Simulation summary

TaV₂WB₂ (space group Amm2, no. 38) (partner: MgO(001), face: (0 0 1)) was studied in r2SCAN, where its r²SCAN work of adhesion Wad with MgO(001) equals 2.25 J/m^2.